We ran MEAM (force field) on MnCo (Pmma) (remark: without LO-TO splitting) and found that its maximum zone-center phonon frequency (no LO-TO splitting) is 254 cm^-1.
We ran rVV10 on Ge3S2Se4 (P-3m1) (remark: without LO-TO splitting) and found that its maximum zone-center phonon frequency (no LO-TO splitting) is 340 cm^-1.
We ran r²SCAN on Ga7P2As2Sb3 (R3m) (remark: without LO-TO splitting) and found that its maximum zone-center phonon frequency (no LO-TO splitting) is 355 cm^-1.
When InSiTe2S (C2) (at a pressure of 1 GPa) is calculated with HSE06+D3(BJ) (remark: without LO-TO splitting), the maximum zone-center phonon frequency (no LO-TO splitting) is 554 cm^-1.